First-principles data

In4Co4BiSb3 [P-43m, No. 215], under uniaxial strain of +2% in the [110] direction, other dimensions fixed; r2SCAN; DOS within ~0.4 eV of EF 0.769 states/eV per atom; E(ε) − E(0) 3.584 meV per atom; uniaxial stress σ (positive in tension) 2.820 GPa
GaAl7N4As4 [R3m, No. 160], keeping the GaAl7N4P4 lattice; PBEsol; DOS within ~0.4 eV of EF 0.148 states/eV per atom
Sc4TiVPd6 [C2/m]; AM05; DOS within ~0.4 eV of EF 0.955 states/eV per atom; spin polarization around the Fermi energy 12.65 %; maximum local spin moment 2.302 μ_B
W5RuN6 [P-6m2]; HSE06; DOS within ~0.4 eV of EF 0.384 states/eV per atom
IrTeS2 [C2/m, No. 12]; HSE06; DOS within ~0.4 eV of EF 0.230 states/eV per atom
Rh3Cu6InSn2 [C2/m, No. 12], +4.5% [010]/[100] shear strain; WC; DOS within ~0.4 eV of EF 0.380 states/eV per atom
LaYIr2Al [C2, No. 5]; PBEsol; DOS within ~0.4 eV of EF 0.618 states/eV per atom
Sr8BaLaZn2 [I4/mmm, No. 139]; r2SCAN+SOC; DOS within ~0.4 eV of EF 1.278 states/eV per atom; energy relative to the composition-weighted average of Sr4LaZn and Sr4BaZn in their P4/mmm forms 22.30 meV per atom
Hf3TaSe6Te2 [P2/m, No. 10]; HSE06+D3(BJ); DOS within ~0.4 eV of EF 0.229 states/eV per atom
Mg8Cu2AlZn [P422, No. 89], [001] axis strained uniaxially by +0.5%; PBEsol; DOS within ~0.4 eV of EF 0.365 states/eV per atom; E(ε) − E(0) 0.069 meV per atom; uniaxial stress σ (positive in tension) 0.427 GPa
Cu4Ni2Sn3Sb3 [R32, No. 155], under biaxial strain of +2% in the (11-20) plane; r2SCAN+SOC; DOS within ~0.4 eV of EF 0.395 states/eV per atom
Cr4NiGaS8 [F-43m, No. 216]; LDA; DOS within ~0.4 eV of EF 0.500 states/eV per atom; spin polarization around the Fermi energy 56.25 %; maximum local spin moment 2.761 μ_B
Rb2N2F [C2/m]; optPBE-vdW; DOS within ~0.4 eV of EF 0.449 states/eV per atom
Sr4NiPtCu2P4 [Imm2, No. 44], under biaxial strain of +2% in the (001) plane; PBEsol (remark: doubtful); DOS within ~0.4 eV of EF 0.329 states/eV per atom
Y3SnSb4 [Pm-3m, No. 221]; HSE06; DOS within ~0.4 eV of EF 0.206 states/eV per atom
Au3Sn6BiSb2 [C2/m, No. 12], [001] axis strained uniaxially by +1.5%; r2SCAN+SOC; DOS within ~0.4 eV of EF 0.439 states/eV per atom
TiSnS2Se2 [Imm2, No. 44]; r2SCAN; DOS within ~0.4 eV of EF 0.167 states/eV per atom
BaMgAl3 [F222, No. 22]; MS2; DOS within ~0.4 eV of EF 0.332 states/eV per atom
Ba2Rh4Ga2AsP [Amm2, No. 38]; BLYP; DOS within ~0.4 eV of EF 0.331 states/eV per atom
NiAsSe [Pmn21, No. 31]; HSE06; DOS within ~0.4 eV of EF 0.400 states/eV per atom; G_VRH 48.62 GPa; Hill Young's modulus EH 127.5 GPa; ω_max(Γ) of the simulation cell 271.6 cm^-1; ν_VRH 0.311; speed of sound (longitudinal, polycrystalline) 5.043 km/s
Au4In2Sn3BiSb2 [I-42m, No. 121]; r2SCAN; DOS within ~0.4 eV of EF 0.408 states/eV per atom
Mn6Ga2SnSi3 [Cmmm, No. 65]; vdW-DF-cx; DOS within ~0.4 eV of EF 0.842 states/eV per atom; spin polarization around the Fermi energy -49.19 %; maximum local spin moment 1.778 μ_B
Ti2Rh4SiGe [Cmmm]; HSE06; DOS within ~0.4 eV of EF 0.188 states/eV per atom; G_VRH 92.46 GPa; Hill Young's modulus EH 245.8 GPa; ω_max(Γ) of the simulation cell 369.3 cm^-1; ν_VRH 0.329; speed of sound (longitudinal, polycrystalline) 6.274 km/s
Y3Co2Pd [P4/mmm, No. 123]; r2SCAN; DOS within ~0.4 eV of EF 0.440 states/eV per atom; spin polarization around the Fermi energy 25.73 %; ω_max(Γ) of the simulation cell 191.8 cm^-1; maximum local spin moment 1.380 μ_B